Calculated properties

rev-vdW-DF2 gives ordered SnS1.2Te0.8 in P3m1, No. 156 (biaxial ε∥ = +1.6%, (0001) plane) (remark: doubtful) a strain energy per atom of 3.333 meV atom⁻¹. optB88-vdW predicts that Hf4Ru5Zn in P4/mmm, No. 123 has a volume per atom of 16.3 Å3/atom. revTPSS gives YAl2GaN4 in Cmmm, No. 65 (at the lattice parameters of ScAl2GaN4) an average electron effective mass of 0.40 m0. HLE17 predicts that ZnSe in P4_2/mnm, No. 136 (biaxial ε∥ = -0.75%, (100) plane) has a calculated min. direct gap of 2.324 eV. Measurements on unstrained ZnSe (F-43m) find a band gap of 2.6 eV (0 K). DFT-r2SCAN gives HfPt2S2Se4 in P3m1, No. 156 (-2.4% (0001) biaxial strain, out-of-plane dimension fixed) a calculated min. direct gap of 1.203 eV. DFT (LDA) predicts that ordered Sn0.75Si0.25 in Imm2, No. 44 (under an applied pressure of 1.5 GPa) has a calculated energy band gap of 0.00 eV. DFT (LDA) predicts that CuCo5 in Cmmm, No. 65 has a magnetic moment per atom of 1.30 μ_B/atom. DFT-HSE06 gives ordered Sr0.5Ca0.5P2 in C2, No. 5 a DOS near EF (about ±0.2 eV) of 0.176 states/eV per atom. DFT-r2SCAN gives Ti4Mn3Fe in I4/mmm, No. 139 a cell parameter a of 4.184 Å, a cell length c of 23.64 Å, a crystallographic density Dx of 6.616 g/cm³, an average distance from each atom to its closest neighbor of 2.557 Å, a min. Ti–1NN distance of 2.554 Å and a maximum distance from Ti to its first-shell neighbors of 2.572 Å. DFT-PBEsol predicts that LaZnGe in P6_3/mmc, No. 194 has a lowest ω_opt(Γ) (< 0 if imaginary) of 68.16 1/cm. M05-2X gives Sb2Te3 in P-3m1, No. 164 (uniaxially strained by +3% along [1-100]) (remark: doubtful) a calculated min. direct gap of 2.418 eV. WC predicts that InGaAlP3 in P3m1, No. 156 has a calculated min. direct gap of 1.004 eV. B3LYP predicts that BiNbO4 in P2/c, No. 13 has a calculated energy band gap of 3.75 eV. As measured, BiNbO4 (phase not stated) has a band gap of 2.6 eV. DD-r2SCANH predicts that C2N2Se3 in Pnma, No. 62 has a calculated min. direct gap of 3.924 eV. rev-vdW-DF2 gives Pb3Sb2O8 in C2/m, No. 12 (biaxial ε∥ = -3%, (001) plane) an orientationally averaged effective hole mass (harmonic average) of 1.553 m0, a strain energy per atom of 5.244 meV atom⁻¹ and a ⟨σ∥⟩ (tension positive) of -1.261 GPa. HSE06+D3 gives C4H20Al4Cl2P2O6 in P-1, No. 2 a calculated min. direct gap of 3.184 eV. DFT-r2SCAN gives Pb3BiO6 in R-3, No. 148 a heat of formation of -1.11 eV atom⁻¹. MACE-MPA-0 (machine-learned potential) gives SrMg2Cd6 in Immm, No. 71 (remark: without LO-TO splitting) an ω_max(Γ) of 177 1/cm. MS0 gives ScTi4Ga5 in P4/mmm (remark: doubtful: it includes the strain energy of another functional's geometry) a heat of formation of -0.56 eV atom⁻¹. DFT-r2SCAN predicts that VMoNi8 in P4/m, No. 83 has a volume per atom of 11.1 Å3/atom. DFT-r2SCAN predicts that FeCo2Al3 in I4/mmm, No. 139 (I4/mmm-ordered, unlike-pair fraction 67%) has a DOS near EF (about ±0.4 eV) of 0.522 states/eV per atom, a G_VRH of 143.8 GPa, a VRH Young's modulus of 347.6 GPa, a highest Γ-point phonon frequency of the simulation cell of 411.2 1/cm, an energy relative to the P4/mmm ordering of -10.61 meV atom⁻¹ and a Poisson's ratio (Hill) of 0.208. DFT-HSE06 gives K4Cd4As2BiSb in I4mm, No. 107 (biaxial ε∥ = -2.4%, (110) plane) a calculated energy band gap of 0.55 eV. DFT-r2SCAN predicts that HfTi2PdNi3P4 in Pm, No. 6 (under an applied pressure of 2 GPa) has a DOS near EF (about ±0.4 eV) of 0.333 states/eV per atom. PET-OMAD-S+D3(BJ) (machine-learned potential) gives KMgBi in P4/nmm a heat of formation of -0.52 eV atom⁻¹. DFT-HSE06 predicts that wurtzite-kesterite Ag2ZnSiS4 (uniaxially strained by +1.5% along [001]) has a cell parameter a of 6.451 Å, a b-axis length of 6.564 Å, a cell length c of 10.35 Å, a crystallographic density Dx of 4.282 g/cm³, an average distance from each atom to its closest neighbor of 2.263 Å and a min. Si–1NN distance of 2.131 Å. Experimentally, unstrained Ag2ZnSiS4 (monoclinic, Pc) has a density of 4.366 g/cm³ (calculated from X-ray cell). r2SCAN+D3(BJ) gives BeCdSnO4 in I-4, No. 82 an average electron effective mass of 0.28 m0. DFT-r2SCAN predicts that In2Ge2S7 in Fd-3m, No. 227 (under an applied pressure of 6 GPa) has a calculated energy band gap of 0.00 eV. rMS-RPBEl predicts that Li3PSe4 in Pmn2_1, No. 31 (-2.4% (010) biaxial strain, out-of-plane dimension fixed) has a calculated energy band gap of 2.43 eV. DFT-PBEsol predicts that AgAlHfSe4 in I-4 has a volume per atom of 26.6 Å3/atom. DFT (LDA) predicts that CaInCl3 in R3m, No. 160 (remark: doubtful) has an orientationally averaged effective hole mass (harmonic average) of 2.501 m0. AM05 gives FeMn2Ni in P2/m, No. 10 (at the lattice parameters of FePd2Ni) a DOS near EF (about ±0.2 eV) of 1.677 states/eV per atom, an average band velocity magnitude at EF of 1.835 10⁵ m/s, a near-EF spin polarization of -12.80 % and a maximum local spin moment of 2.960 μ_B. SCAN gives AuAg2Sn4 in C2/m, No. 12 (biaxial ε∥ = +3%, (001) plane) a DOS near EF (about ±0.2 eV) of 0.413 states/eV per atom.